[DD-PBE0] F on O's site in amorphous In-Ga-Zn oxide (In:Ga:Zn = 4:2:3), at an O site originally bonded to Ga at 1.85 Å, In at 2.09 Å, In at 2.14 Å (remark: a learned potential made the glass; not checked against measurements; one site in one model): energy of reaction of ½F2 with the oxygen vacancy of charge 0 to give a filled site of charge +1 (Fermi level at the bottom of the conduction band, negative if energetically favourable) = -4.30 eV, energy of reaction of ½F2 with the oxygen vacancy of charge +2 to give a filled site of charge +1 (Fermi level at the bottom of the conduction band, negative if energetically favourable) = -4.93 eV
[DD-PBE0] F_O defect in a-In-Ga-Zn-O with a cation ratio of In:Ga:Zn = 2:1:2, O site with Zn–O = 2.01 Å and In–O = 2.08, 2.19, 2.24 Å before defect formation (remark: a learned potential made the glass; not checked against measurements; one site in one model): energy of reaction of ½F2 with the oxygen vacancy of charge 0 to give a filled site of charge +1 (Fermi level at the bottom of the conduction band, negative if energetically favourable) = -3.70 eV, energy of reaction of ½F2 with the oxygen vacancy of charge +2 to give a filled site of charge +1 (Fermi level at the bottom of the conduction band, negative if energetically favourable) = -5.73 eV
[HISS] O-site N in amorphous Ga-Zn mixed oxide ([Ga]:[Zn] = 5:1), at an O position whose bonds measured 1.80 and 1.83 Å to Ga and 2.03 Å to Zn before the defect was introduced (remark: a learned potential made the glass; not checked against measurements, and a related check on crystals missed; one site in one model): energy of reaction of ½N2 with the oxygen vacancy of charge 0 to give a filled site of charge -1 (Fermi level at the bottom of the conduction band, negative if energetically favourable) = -0.17 eV, energy of reaction of ½N2 with the oxygen vacancy of charge +2 to give a filled site of charge -1 (Fermi level at the bottom of the conduction band, negative if energetically favourable) = -2.80 eV
[hybrid DFT (HSE06)] O-site N in amorphous In-Zn mixed oxide ([In]:[Zn] = 5:1), O site, originally CN = 3 with r(O–In) = 2.04, 2.07, 2.11 Å (remark: a learned potential made the glass; not checked against measurements, and a related check on crystals missed; one site in one model): energy of reaction of ½N2 with the oxygen vacancy of charge 0 to give a filled site of charge -1 (Fermi level at the bottom of the conduction band, negative if energetically favourable) = 1.91 eV, energy of reaction of ½N2 with the oxygen vacancy of charge +2 to give a filled site of charge -1 (Fermi level at the bottom of the conduction band, negative if energetically favourable) = 2.09 eV
[DD-PBE0] F_O defect in a-In-Ga-Zn-O with a cation ratio of In:Ga:Zn = 1:1:2, O site with Zn–O = 1.97 Å and In–O = 2.12, 2.17, 2.30 Å before defect formation (remark: a learned potential made the glass; not checked against measurements; one site in one model): energy of reaction of ½F2 with the oxygen vacancy of charge 0 to give a filled site of charge +1 (Fermi level at the bottom of the conduction band, negative if energetically favourable) = -3.58 eV, energy of reaction of ½F2 with the oxygen vacancy of charge +2 to give a filled site of charge +1 (Fermi level at the bottom of the conduction band, negative if energetically favourable) = -4.22 eV
[DFT (r2SCAN)] N_O defect in a-In-Ga-Zn-O with a cation ratio of In:Ga:Zn = 2:3:1, O site, original bond lengths Ga–O 1.91 Å, Zn–O 1.95 and 1.98 Å, In–O 2.20 Å (remark: a learned potential made the glass; not checked against measurements, and a related check on crystals missed; one site in one model): energy of reaction of ½N2 with the oxygen vacancy of charge 0 to give a filled site of charge -1 (Fermi level at the bottom of the conduction band, negative if energetically favourable) = -0.27 eV, energy of reaction of ½N2 with the oxygen vacancy of charge +2 to give a filled site of charge -1 (Fermi level at the bottom of the conduction band, negative if energetically favourable) = -0.68 eV
[HISS] Cl on O's site in amorphous In-Ga-Zn oxide (In:Ga:Zn = 1:3:6), at an O site originally bonded to In at 2.12 Å, Zn at 2.15 Å, In at 2.29 Å, In at 2.41 Å (remark: a learned potential made the glass; not checked against measurements; one site in one model; includes a lasting rearrangement of the glass): energy of reaction of ½Cl2 with the oxygen vacancy of charge 0 to give a filled site of charge +1 (Fermi level at the bottom of the conduction band, negative if energetically favourable) = -2.72 eV, energy of reaction of ½Cl2 with the oxygen vacancy of charge +2 to give a filled site of charge +1 (Fermi level at the bottom of the conduction band, negative if energetically favourable) = -3.02 eV
[HISS] single N-for-O substitution in a low-density model of amorphous InGaZnO4 at 5.53 g/cm³, oxygen site, nearest neighbors in the defect-free cell: Ga 1.90 Å, Zn 2.02 Å, In 2.11 Å, Zn 2.12 Å (remark: a learned potential made the glass; not checked against measurements, and a related check on crystals missed; one site in one model): energy of reaction of ½N2 with the oxygen vacancy of charge 0 to give a filled site of charge -1 (Fermi level at the bottom of the conduction band, negative if energetically favourable) = -0.22 eV, energy of reaction of ½N2 with the oxygen vacancy of charge +2 to give a filled site of charge -1 (Fermi level at the bottom of the conduction band, negative if energetically favourable) = -0.46 eV
[HSE06 (relaxed in HSE06)] Cl_O defect in a-In-Ga-Zn-O with a cation ratio of In:Ga:Zn = 3:2:1, O site, original bond lengths 1.84 Å (Ga), 2.08 Å (In), 2.11 Å (In) (remark: a learned potential made the glass; not checked against measurements; one site in one model): energy of reaction of ½Cl2 with the oxygen vacancy of charge 0 to give a filled site of charge +1 (Fermi level at the bottom of the conduction band, negative if energetically favourable) = -1.60 eV, energy of reaction of ½Cl2 with the oxygen vacancy of charge +2 to give a filled site of charge +1 (Fermi level at the bottom of the conduction band, negative if energetically favourable) = -0.99 eV
[HSE06 (relaxed in HSE06)] F_O defect in a-In-Ga-Zn-O with a cation ratio of In:Ga:Zn = 10:1:1, O site, original bond lengths 1.87 Å (Ga), 2.19 Å (In), 2.31 Å (In) (remark: a learned potential made the glass; not checked against measurements; one site in one model): energy of reaction of ½F2 with the oxygen vacancy of charge 0 to give a filled site of charge +1 (Fermi level at the bottom of the conduction band, negative if energetically favourable) = -5.21 eV, energy of reaction of ½F2 with the oxygen vacancy of charge +2 to give a filled site of charge +1 (Fermi level at the bottom of the conduction band, negative if energetically favourable) = -4.37 eV
[DD-PBE0] F on O's site in amorphous Ga-Zn oxide (Ga:Zn = 1:1), at an O site originally bonded to Ga at 1.91 Å, Zn at 1.98 Å, Zn at 2.00 Å, Zn at 2.02 Å (remark: a learned potential made the glass; not checked against measurements; one site in one model): energy of reaction of ½F2 with the oxygen vacancy of charge 0 to give a filled site of charge +1 (Fermi level at the bottom of the conduction band, negative if energetically favourable) = -4.37 eV, energy of reaction of ½F2 with the oxygen vacancy of charge +2 to give a filled site of charge +1 (Fermi level at the bottom of the conduction band, negative if energetically favourable) = -4.66 eV
[hybrid DFT (HSE06)] O-site Cl dopant in a-In2O3, O site originally coordinated by four In atoms at 2.10, 2.18, 2.21 and 2.22 Å (remark: a learned potential made the glass; not checked against measurements; one site in one model): energy of reaction of ½Cl2 with the oxygen vacancy of charge +2 to give a filled site of charge +1 (Fermi level at the bottom of the conduction band, negative if energetically favourable) = -0.62 eV
[DD-PBE0] Cl on O's site in amorphous In-Ga-Zn oxide (In:Ga:Zn = 3:1:1), at an O site originally bonded to Zn at 2.07 Å, In at 2.12 Å, In at 2.16 Å, In at 2.22 Å (remark: a learned potential made the glass; not checked against measurements; one site in one model): energy of reaction of ½Cl2 with the oxygen vacancy of charge 0 to give a filled site of charge +1 (Fermi level at the bottom of the conduction band, negative if energetically favourable) = -1.44 eV, energy of reaction of ½Cl2 with the oxygen vacancy of charge +2 to give a filled site of charge +1 (Fermi level at the bottom of the conduction band, negative if energetically favourable) = -2.15 eV
[HSE06 (relaxed in HSE06)] O-site N in amorphous In-Ga mixed oxide ([In]:[Ga] = 1:2), at an O site with original bond lengths of 1.90, 1.90 and 1.97 Å (Ga–O) and 2.54 Å (In–O) (remark: a learned potential made the glass; not checked against measurements, and a related check on crystals missed; one site in one model): energy of reaction of ½N2 with the oxygen vacancy of charge 0 to give a filled site of charge -1 (Fermi level at the bottom of the conduction band, negative if energetically favourable) = -1.70 eV, energy of reaction of ½N2 with the oxygen vacancy of charge +2 to give a filled site of charge -1 (Fermi level at the bottom of the conduction band, negative if energetically favourable) = -1.77 eV
[DFT (r2SCAN)] O-site Cl in amorphous In-Zn mixed oxide ([In]:[Zn] = 1:3), O site with Zn–O = 2.02 Å and In–O = 2.11, 2.11, 2.45 Å before defect formation (remark: a learned potential made the glass; not checked against measurements; one site in one model): energy of reaction of ½Cl2 with the oxygen vacancy of charge 0 to give a filled site of charge +1 (Fermi level at the bottom of the conduction band, negative if energetically favourable) = -1.97 eV, energy of reaction of ½Cl2 with the oxygen vacancy of charge +2 to give a filled site of charge +1 (Fermi level at the bottom of the conduction band, negative if energetically favourable) = -0.69 eV
[DD-PBE0] O-site Cl in amorphous In-Ga mixed oxide ([In]:[Ga] = 3:1), O site, originally CN = 4 with r(Ga–O) = 1.84, 1.98 Å and r(In–O) = 2.24, 2.43 Å (remark: a learned potential made the glass; not checked against measurements; one site in one model; includes a lasting rearrangement of the glass): energy of reaction of ½Cl2 with the oxygen vacancy of charge 0 to give a filled site of charge +1 (Fermi level at the bottom of the conduction band, negative if energetically favourable) = -1.67 eV, energy of reaction of ½Cl2 with the oxygen vacancy of charge +2 to give a filled site of charge +1 (Fermi level at the bottom of the conduction band, negative if energetically favourable) = -1.26 eV